Calculated properties

formula; symmetry; functional; result
YPd2Sn; P21/m; r²SCAN; bulk modulus 95 GPa
Eu₄Sb₂O; #139; r2SCAN+rVV10; "per-atom electron population of the occupied Sb(5p) states 3.8; antimony 5p band centre (filled states only, Fermi level at zero) -2.47 eV; per-atom electron population of the occupied O(2p) states 4.8; oxygen 2p band centre (filled states only, Fermi level at zero) -4.91 eV"
RhNi₉Cr₂; #123; r²SCAN; "ratio of absorption cross-section to particle volume for a small sphere suspended in water at wavelengths of 400 to 700 nm 12 μm²/μm³; ratio of absorption cross-section to particle volume for a small sphere suspended in water at wavelengths of 700 to 1350 nm 3.2 μm²/μm³"
CsInBr3; P-1; r2SCAN+rVV10; "conduction-band density-of-states effective mass 1.9 m_e; effective DOS Nc (T = 300 K) 6.7e+19 cm⁻³; energy offset of the second conduction band from the first 1.15 eV; hole effective mass 2.3 m_e; density of states effective mass of holes 4.8 m_e; effective density of states in the valence band at room temperature 2.7e+20 cm⁻³"
Ru₂Tl₂O₇ pyrochlore; -; r²SCAN; "elastic stiffness constant C11 278 GPa; elastic stiffness constant C12 122 GPa; elastic stiffness constant C44 84.0 GPa"
YRaKB₆O₁₂; #146; r2SCAN shifted to the HSE06 gap; "n⊥c (λ = 589 nm) 1.66; index of refraction for c-polarized light (589 nm) 1.58"
Mg₂La₃Sb₃O₁₄; #166; r²SCAN; "K/G 1.79; longitudinal sound velocity 6.78 km s⁻¹; S-wave velocity VS 3.84 km s⁻¹; average sound speed v_avg 4.27 km s⁻¹; Debye temp. 539 K; minimum lattice thermal conductivity κ_min 1.4 W/(m K)"
AgPd₂Mn; #123; r²SCAN; bulk modulus 140 GPa
Hg3UF6; P-31m; r2SCAN+rVV10; "mercury 5d density of states at the Fermi energy per eV per mercury atom 0.011; uranium 6d density of states at the Fermi energy per eV per uranium atom 0.008; uranium 5f density of states at the Fermi energy per eV per uranium atom 0.021; fluorine 2p density of states at the Fermi energy per eV per fluorine atom 0.003"
Au₁₄AgMg; #123; r²SCAN; "colour parameter L* 86; redness (a*) 14; colour coordinate b* 26; C* 29"
Ni₂La₂Ge₃; #63; r²SCAN; "interband imaginary permittivity ε″ at 0.5 eV 40; interband imaginary permittivity ε″ at 0.75 eV 33; interband imaginary permittivity ε″ at 1 eV 30; interband imaginary permittivity ε″ at 1.25 eV 21; interband imaginary permittivity ε″ at 1.5 eV 20; interband imaginary permittivity ε″ at 2 eV 20"
Rh₂Ag₅F₁₂; #12; HSE; calculated band gap 1.88 eV
SnPd₄SrP₂; #123; r²SCAN; "per-atom electron population of the occupied P(3p) states 3.8; phosphorus 3p band centre (filled states only, Fermi level at zero) -4.30 eV"
CoMn₂Si; #139; r²SCAN; bulk modulus 164 GPa
Ag3NiF6; P21/c; r2SCAN+U shifted to the HSE06 gap; "calculated optical absorption onset relative to Eg 0.13 eV; direct absorption onset at α = 10 μm⁻¹ 1.73 eV; absorption coefficient at 589 nm from direct transitions 25 per μm; ideal solar cell efficiency for a 0.5 μm thick absorber with direct absorption only 26.3 %"
AuNaS; #68; r²SCAN; "mean Bader basin volume V_Bader of Na 9.7 Å³; mean Bader basin volume V_Bader of Au 29.0 Å³; mean Bader basin volume V_Bader of S 30.3 Å³"